Formula  System  Theory  Remark  In 3d5/2 BE (vs. E_vac of the adsorbate-free surface, one-point calibration to experiment) [eV]
In₂O₃(111) (bixbyite, clean surface)  surface In atom (bonded to 4 O, and to F of the adsorbate; 0.8 Å below the adsorbate-free surface's top heavy atom; one of 2 alike) beside reacted NF3 (split into NO (with O from the slab, on O) and 3 × F (on In)), surface coverage 0.56 nm⁻²  PBEsol ΔSCF on r²SCAN+rVV10 geometries  its lab check passed, but had no case like this; its calibration, in a metal, may not carry over; other products may be lower  449.66
Si(100)-(2×1) with one OH and one H coadsorbed on each dimer in a non-alternating arrangement along the row  In atom (bonded to 3 Cl, and to O of the surface) of intact adsorbed InCl3, surface coverage 0.85 nm⁻²  HSE06 ΔSCF on r²SCAN+rVV10 geometries  its lab check passed, but had no case like this; the surface is metastable, as it has a lower form; its calibration, in a metal, may not carry over; less sure, as electrons probably drifted into a level that the hole pulls down  450.52
OH-terminated amorphous InGaZnO₄ (6.9 OH nm⁻²)  In atom (in ClHInO; bonded to O and Cl, and to 3 O of the surface) of the adsorbed product of the step O-InCl2* + H2O → O-InCl(OH)* + HCl (earlier: InCl3 monomer binds at O-H and loses Cl as HCl), surface coverage 0.86 nm⁻²  HSE06 ΔSCF on r²SCAN+rVV10 geometries  its lab check passed, but had no case like this; one small patch, and a learned potential made the glass; the surface is metastable, as it has a lower form; its calibration, in a metal, may not carry over; the product may have lower forms  449.99